Calculated properties

Ca$_{4}$PoTe$_{3}$ (space group Pm-3m, cubic) was studied in r2SCAN, where its hole effective mass (harmonic mean over directions) equals 0.325 m0, its maximum zone-centre phonon frequency ω$_{max}$ of the modelled cell equals 170.4 cm⁻¹ and its mixing energy relative to CaPo and CaTe in the Fm-3m structure equals 4.193 meV/atom.
Within r2SCAN, Li2TlBiI4Br2 (space group P1) is found to have an E$_{form}$ of -1.14 eV/atom.
Within r2SCAN, PbHgAg$_{2}$Se$_{2}$Te$_{2}$ (space group Fmm2, orthorhombic) is found to have a density of states N(E) averaged over approximately E$_{F}$ ± 0.2 eV of 0.263 states/eV per atom.
Within r²SCAN+rVV10, Ge$_{3}$Sn$_{2}$S$_{5}$Se$_{5}$ (space group P3m1, trigonal) is found to have a V/N of 22.7 Å³/atom.
InGaCaS$_{4}$ (space group P4/nbm, tetragonal) was studied in SevenNet-0 (machine-learned potential), where its G$_{Hill}$ equals 8.74 GPa, its polycrystalline Young's modulus (Hill) equals 24.20 GPa, its c$_{11}$ equals 37.54 GPa, its c$_{12}$ equals 36.22 GPa, its c$_{13}$ equals 18.10 GPa and its c$_{33}$ equals 108.0 GPa.
RhRuSr$_{2}$Si$_{2}$ (space group P-4m2, tetragonal) was studied in PET-MAD-S 1.6 (machine-learned potential), where its bulk modulus B equals 52 GPa.
Within r²SCAN+D3(BJ), Bi$_{2}$S$_{2}$Se (space group R-3m, rhombohedral) is found to have an E$_{form}$ of -0.45 eV/atom.
Within r2SCAN, Ga$_{7}$P$_{3}$N$_{3}$Sb (space group R3m, rhombohedral) is found to have a V/N of 17.3 Å³/atom.